Simulation summary

Y2SeCl2 (R-3m, No. 166) by r²SCAN+rVV10 => mass density 4.34 g/cm³, energy above the lowest-energy combination of other phases 39 meV atom⁻¹, cohesive energy E_c 5.05 eV/atom, density of states at the Fermi energy 0.41 per eV per atom
VP2O7 (C2, No. 5), element: Li by r²SCAN+U => mean binding energy of lithium in the interstices 3.92 eV/atom, V_avg for Li intercalation 3.92 V, volume expansion upon Li insertion 4.5 %, lithium atoms accommodated per host formula unit 1, decomposition energy after filling with lithium (negative if stable) 8 meV atom⁻¹
Gd2CBr (P6_3/mmc, No. 194) by r²SCAN => maximum on-site magnetic moment 7.05 μ_B, saturation magnetic polarisation J_s 1.99 T, abs(P(E_F)) 30 %, energy advantage of parallel spin alignment over the best alternative arrangement 10 meV per magnetic atom
LiZr5Ga3 (P6_3/mcm, No. 193) by r²SCAN => mass density 6.41 g/cm³, energy above the lowest-energy combination of other phases 32 meV atom⁻¹, cohesive energy E_c 4.77 eV/atom, density of states at the Fermi energy 0.73 per eV per atom
BaMgMnGe2 (I-4m2, No. 119) by r²SCAN => volume 23.4 A^3/atom
MnRhSn4 (I422, No. 97) by r²SCAN => E_form -0.16 eV/atom
RbSe (P-62m, No. 189) by PBE => volume 40.6 A^3/atom
BaPt2Zn3 (P6/mmm, No. 191), treated as non-magnetic by r²SCAN => E_form -0.60 eV/atom